formula; space group; method; result
RaAtF; #129; r2SCAN+rVV10; "conduction-band effective mass parallel to the ab plane 0.23 m_0; m_e*[001] 0.21 m_0"
Na2Ga2GeS6; Fdd2; r2SCAN meta-GGA; "m_e*[001] 0.92 m_0; effective mass of electrons along the crystallographic b axis 1.2 m_0; electron m* (∥ a) 1.3 m_0"
Ba₂HfS₄; #139; r2SCAN+rVV10; conduction-band effective mass parallel to the ab plane 0.19 m_0
BaSrInWO₆; #15; r2SCAN+U; "electron m* (∥ a) 1.9 m_0; effective mass of electrons along the crystallographic b axis 2.4 m_0"
C3H4N8O4; P-1; r2SCAN+rVV10; "electron effective mass along a direction 9° from [001] 6.3 m_0; effective electron mass at 13° to the b* axis 9.6 m_0; electron m* at 13° relative to the a axis 19 m_0"
GaCrCl2F; P4/mmm; r2SCAN+U; "conduction-band effective mass parallel to the ab plane 0.41 m_0; m_e*[001] 0.25 m_0"
Gd₃CuO₆; #2; r2SCAN meta-GGA; "electron effective mass at 6° from the b axis 1.0 m_0; electron m* at 6° relative to the a axis 4.2 m_0; electron effective mass along a direction 4° from the reciprocal axis c* 9.6 m_0"
CrTiMoO₆; #102; r2SCAN+U; "conduction-band effective mass parallel to the ab plane 1.5 m_0; m_e*[001] 1.1 m_0"
Ba₂TiSe₅; #14; r2SCAN+rVV10; "effective mass of electrons along the crystallographic b axis 3.8 m_0; electron m* at 3° relative to the a axis 4.5 m_0; electron effective mass along a direction 3° from the reciprocal axis c* 11 m_0"
K2HfI2Br4; I4/mmm; r2SCAN+rVV10; "conduction-band effective mass parallel to the ab plane 2.1 m_0; m_e*[001] 0.79 m_0"
Na₂BiInS₄; #10; r2SCAN meta-GGA; "effective mass of electrons along the crystallographic b axis 0.26 m_0; electron m* at 4° relative to the a axis 0.31 m_0; electron effective mass along a direction 4° from the reciprocal axis c* 0.36 m_0"
Li₃AgU₂Te₆; #12; r2SCAN+rVV10; "electron m* at 2° relative to the a axis 1.6 m_0; effective mass of electrons along the crystallographic b axis 3.7 m_0; electron effective mass along a direction 2° from the reciprocal axis c* 9.9 m_0"